Computed values

formula  space group  theory  result
La3Rh2CuIn3  P-62m  r2SCAN  electrons per atom (filled shells, Cu 3d) 9.7; band centre from the Fermi level (filled shells, Cu 3d) -3.18 eV; electrons per atom (filled shells, In 5s) 1.2; band centre from the Fermi level (filled shells, In 5s) -5.61 eV; electrons per atom (filled shells, In 5p) 2.1; band centre from the Fermi level (filled shells, In 5p) -2.29 eV
Pt3Zn2Al  P-3m1  r2SCAN  electrons per atom (filled shells, Pt 5d) 9.2; band centre from the Fermi level (filled shells, Pt 5d) -3.85 eV; electrons per atom (filled shells, Zn 3d) 10; band centre from the Fermi level (filled shells, Zn 3d) -7.74 eV; electrons per atom (filled shells, Al 3p) 2.5; band centre from the Fermi level (filled shells, Al 3p) -4.93 eV
La3(TeO6)(BO3)  P6_3  r2SCAN  electrons per atom (filled shells, Te 5s) 0.7; band centre from the valence band top (filled shells, Te 5s) -8.38 eV; electrons per atom (filled shells, Te 5p) 1.2; band centre from the valence band top (filled shells, Te 5p) -4.58 eV; electrons per atom (filled shells, O 2p) 4.9; band centre from the valence band top (filled shells, O 2p) -1.81 eV
schreibersite (Fe2NiP)  -  r2SCAN  electrons per atom (filled shells, Fe 3d) 6.8; band centre from the Fermi level (filled shells, Fe 3d) -2.70 eV; electrons per atom (filled shells, Ni 3d) 8.8; band centre from the Fermi level (filled shells, Ni 3d) -2.41 eV; electrons per atom (filled shells, P 3p) 3.9; band centre from the Fermi level (filled shells, P 3p) -5.91 eV
Na3In2GaO6  C2/m  r2SCAN  electrons per atom (filled shells, Ga 4p) 0.8; band centre from the valence band top (filled shells, Ga 4p) -2.79 eV; electrons per atom (filled shells, O 2p) 5.1; band centre from the valence band top (filled shells, O 2p) -1.58 eV
Cs2AgNbS4  Fddd  r2SCAN+rVV10  electrons per atom (filled shells, Cs 5p) 6.0; band centre from the valence band top (filled shells, Cs 5p) -8.07 eV; electrons per atom (filled shells, Ag 4d) 9.7; band centre from the valence band top (filled shells, Ag 4d) -3.73 eV; electrons per atom (filled shells, Nb 4d) 3.9; electrons per atom (filled shells, S 3p) 4.8
Sc4Ge2O  I4/mmm  r2SCAN  electrons per atom (filled shells, Sc 3d) 1.8; band centre from the Fermi level (filled shells, Sc 3d) -2.50 eV; electrons per atom (filled shells, Ge 4s) 1.4; band centre from the Fermi level (filled shells, Ge 4s) -8.85 eV; electrons per atom (filled shells, Ge 4p) 3.5; band centre from the Fermi level (filled shells, Ge 4p) -2.56 eV
Y4RhCu3  Pmm2  r2SCAN  electrons per atom (filled shells, Y 4d) 2.1; band centre from the Fermi level (filled shells, Y 4d) -1.96 eV; electrons per atom (filled shells, Rh 4d) 8.5; band centre from the Fermi level (filled shells, Rh 4d) -2.40 eV; electrons per atom (filled shells, Cu 3d) 9.7; band centre from the Fermi level (filled shells, Cu 3d) -3.35 eV